At the r2SCAN+rVV10 level, pyridine adsorbed on fluorinated α-Al2O3(0001), with 5.1 terminal F and 5.1 bridging F per nm² (molecular adsorbate, areal density 0.73 nm⁻²) (remark: a bond of the surface opens) shows a shortest bond from adsorbate N to surface Al of 1.92 Å, a largest change in C-N bond length on adsorption of 0.013 Å and a largest change in C-C bond length on adsorption of -0.010 Å.

According to rev-vdW-DF2, (CH3)3CNH adsorbed on Al-terminated Al3Ta(110) precovered with 17.2 Al per nm² (1.4 nm² cell) has a shortest bond from adsorbate N to surface Al of 1.99 Å, a C-C bond length within the adsorbate of 1.53 Å and a C-N bond length within the adsorbate of 1.52 Å.